DFT results

Cl⁺ fragment ion production via e⁻ + CCl$_{2}$Br$_{2}$ → CClBr$_{2}$ + Cl⁺ + 2e⁻ in the gas phase
functional: CCSD(T)//ωB97X-D3(BJ)
thermochemical threshold at 0 K: 15.80 eV

gas-phase dissociative electron attachment e⁻ + Mo(allyl)(CO) → Mo(allyl)⁻ + CO
functional: B2GP-PLYP-D3(BJ)//ωB97X-D3(BJ)
remark: not checked against measurements; a ground state's spin is unsure; spin-contaminated
thermochemical threshold at 0 K: 1.22 eV

electron-impact fragmentation of HO$_{2}$ gas into the cation OH⁺ and the atomic anion O⁻, parent molecule: hydroperoxyl radical
functional: ωB97M-V//ωB97X-D3(BJ)
remark: not checked against measurements
thermochemical threshold at 0 K: 14.38 eV

gas-phase dissociative ionization e⁻ + Hf(NEtMe)2 → Hf(NEtMe) + NEtMe⁺ (rearranged) + 2 e⁻
functional: B2GP-PLYP-D3(BJ)//ωB97X-D3(BJ)
remark: not checked against measurements
thermochemical threshold at 0 K: 9.12 eV

dissociative attachment process e + MoSF$_{2}$ → F⁻ + MoSF in the gas phase
functional: PBE0-D3(BJ)//ωB97X-D3(BJ)
remark: not checked against measurements
thermochemical threshold at 0 K: 1.99 eV

the gas-phase dissociative electron attachment e⁻ + BCl2(OH) → BCl(OH)⁻ (as loosely held pieces) + Cl
functional: r²SCAN-D4//ωB97X-D3(BJ)
remark: not checked against measurements
thermochemical threshold at 0 K: 3.29 eV

the gas-phase dissociative ionization e⁻ + SnHEt → SnEt + H⁺ + 2 e⁻
functional: ωB97M-V//ωB97X-D3(BJ)
remark: not checked against measurements
thermochemical threshold at 0 K: 16.06 eV

the gas-phase dissociative electron attachment e⁻ + Hf(OMe)4(AsH3) → Hf(OMe)4⁻ + AsH3
functional: PBE0-D3(BJ)//ωB97X-D3(BJ)
remark: not checked against measurements
thermochemical threshold at 0 K: 0.78 eV

gas-phase DEA channel InCl$_{2}$(NSi$_{2}$H$_{6}$) + e⁻ → InCl$_{2}$⁻ + NSi$_{2}$H$_{6}$
functional: r²SCAN-D4//ωB97X-D3(BJ)
remark: not checked against measurements
thermochemical threshold at 0 K: -0.28 eV

Cl⁺ fragment ion production via e⁻ + WCl$_{4}$ → WCl$_{3}$ + Cl⁺ + 2e⁻ in the gas phase
functional: CCSD(T)//ωB97X-D3(BJ)
remark: not checked against measurements
thermochemical threshold at 0 K: 16.64 eV

gas-phase ion-pair formation e⁻ + Ga(NEt2)3 → Ga(NEt2)2⁻ + NEt2⁺ (rearranged) + e⁻
functional: ωB97M-V//ωB97X-D3(BJ)
remark: not checked against measurements
thermochemical threshold at 0 K: 6.63 eV

gas-phase DI process e⁻ + InH$_{2}$(PH$_{3}$) → 2e⁻ + InH$_{2}$⁺ + PH$_{3}$
functional: CCSD(T)//ωB97X-D3(BJ)
remark: not checked against measurements
thermochemical threshold at 0 K: 7.00 eV

gas-phase dissociative ionization e⁻ + BH3(PMe3) → BH2(PMe3) + H⁺ + 2 e⁻
functional: ωB97M-V//ωB97X-D3(BJ)
remark: not checked against measurements
thermochemical threshold at 0 K: 17.43 eV

gas-phase dissociative electron attachment e⁻ + ReO(OMe) → ReO + OCH3⁻
functional: r²SCAN-D4//ωB97X-D3(BJ)
remark: not checked against measurements; a ground state's spin is unsure; lacks the spin-orbit correction
thermochemical threshold at 0 K: 3.31 eV

electron-induced cleavage of a free SiH$_{2}$(SH) molecule into neutral SiH$_{2}$, the SH⁺ fragment ion and 2 outgoing electrons
functional: B2GP-PLYP-D3(BJ)//ωB97X-D3(BJ)
remark: not checked against measurements
thermochemical threshold at 0 K: 13.17 eV

the gas-phase dissociative electron attachment e⁻ + ReI2 → ReI + I⁻
functional: ωB97M-V//ωB97X-D3(BJ)
remark: not checked against measurements; a ground state's spin is unsure
thermochemical threshold at 0 K: 0.43 eV